First-principles data

## film of cubic Fe(110) on tetragonal TiAl₃(101)
r2SCAN+rVV10 results
interface separation energy: 4.06 J/m2
shortest nearest-neighbor distance across the interface: 2.37 Å
work function difference (film minus the substrate): 0.40 eV

## film of trigonal CaMg₂Bi₂(0001) on rhombohedral CuAlO₂(011̄2)
r2SCAN+rVV10 results
interface separation energy: 0.74 J/m2
shortest nearest-neighbor distance across the interface: 2.08 Å
interface dipole Δ: 0.31 eV

## film of cubic Nb₃Sn(100) on monoclinic HfZrO₄(001) [ferroelectric hafnia (100)]
r2SCAN+rVV10 results
remark: this method failed a lab check: work of separation
interface separation energy: 2.45 J/m2

## film of monoclinic Nb₂Se₃(101̄) on tetragonal AgGaSe₂(110)
r2SCAN+rVV10 results
remark: this method failed a lab check: work of separation
interface separation energy: 0.28 J/m2